Computed values

gas-phase reaction InCl2(NiPr2) → InCl2 + NiPr2
functional: PBE0-D3(BJ)
remark: not checked against measurements
bond dissociation enthalpy at 298 K: 220.1 kJ mol⁻¹
entropy change of the reaction at 298 K and 1 bar: 189 J/(mol K)

gas-phase reaction W(nPr)F5 → WF5 + nPr
functional: PBE0-D3(BJ)
bond dissociation enthalpy at 298 K: 189.9 kJ mol⁻¹
entropy change of the reaction at 298 K and 1 bar: 207 J/(mol K)

gas-phase reaction RhCp(C2H4)2 → Rh(C2H4)2 + Cp
functional: ωB97M(2)//PBE0-D3(BJ)
remark: not checked against measurements; far from the other functionals
bond dissociation enthalpy at 298 K: 386.3 kJ mol⁻¹

the gas-phase reaction AlHF2 → AlHF + F
functional: PBE0-D3(BJ)
remark: not checked against measurements
bond dissociation enthalpy at 298 K: 631.4 kJ mol⁻¹
entropy change of the reaction at 298 K and 1 bar: 140 J/(mol K)

the gas-phase reaction TiMeCl3 → TiMeCl2 + Cl
functional: ωB97M(2)//PBE0-D3(BJ)
bond dissociation enthalpy at 298 K: 413.4 kJ mol⁻¹

gas-phase reaction La(iPr)3 → La(iPr)2 + iPr
functional: CCSD(T)//PBE0-D3(BJ)
remark: not checked against measurements; the program warned about an electronic state
bond dissociation enthalpy at 298 K: 247.7 kJ mol⁻¹

the gas-phase reaction Ru(PF3)3 → Ru(PF3)2 + PF3
functional: r2SCAN-D4//PBE0-D3(BJ)
remark: this method missed its lab check; a ground state's spin is unsure
bond dissociation enthalpy at 298 K: 175.2 kJ mol⁻¹

gas-phase reaction GeF4(PMe3) → GeF4 + PMe3
functional: r2SCAN-D4//PBE0-D3(BJ)
remark: not checked against measurements
bond dissociation enthalpy at 298 K: 89.6 kJ mol⁻¹

the gas-phase reaction NbCl2 → NbCl + Cl
functional: r2SCAN-D4//PBE0-D3(BJ)
remark: not checked against measurements
bond dissociation enthalpy at 298 K: 487.6 kJ mol⁻¹

the gas-phase reaction GaF3(AsH3) → GaF3 + AsH3
functional: CCSD(T)//PBE0-D3(BJ)
bond dissociation enthalpy at 298 K: 68.6 kJ mol⁻¹

gas-phase reaction SnH3(OH) → SnH2(OH) + H
functional: CCSD(T)//PBE0-D3(BJ)
bond dissociation enthalpy at 298 K: 314.1 kJ mol⁻¹

gas-phase reaction P(OtBu)3 → P(OtBu)2 + OtBu
functional: r2SCAN-D4//PBE0-D3(BJ)
remark: not checked against measurements
bond dissociation enthalpy at 298 K: 351.1 kJ mol⁻¹

the gas-phase reaction Ge(hmds)2 → Ge(hmds) + hmds, hmds: bis(trimethylsilyl)amido
functional: PBE0-D3(BJ)
remark: not checked against measurements
bond dissociation enthalpy at 298 K: 338.8 kJ mol⁻¹
entropy change of the reaction at 298 K and 1 bar: 249 J/(mol K)

gas-phase reaction MoCl2(OH)3 → MoCl2(OH)2 + OH
functional: ωB97M-V//PBE0-D3(BJ)
remark: not checked against measurements
bond dissociation enthalpy at 298 K: 283.8 kJ mol⁻¹
Gibbs free energy of reaction at 298 K and 1 bar: 235 kJ mol⁻¹
Gibbs free energy of reaction at 500 K and 1 bar: 202 kJ mol⁻¹
Gibbs free energy of reaction at 700 K and 1 bar: 169 kJ mol⁻¹

gas-phase reaction ZrPh4 → ZrPh3 + Ph
functional: ωB97M-V//PBE0-D3(BJ)
remark: not checked against measurements
bond dissociation enthalpy at 298 K: 351.4 kJ mol⁻¹
Gibbs free energy of reaction at 298 K and 1 bar: 297 kJ mol⁻¹
Gibbs free energy of reaction at 500 K and 1 bar: 256 kJ mol⁻¹
Gibbs free energy of reaction at 700 K and 1 bar: 216 kJ mol⁻¹

gas-phase reaction Si(vinyl)(OMe)3 → Si(OMe)3 + vinyl
functional: r2SCAN-D4//PBE0-D3(BJ)
remark: not checked against measurements
bond dissociation enthalpy at 298 K: 402.2 kJ mol⁻¹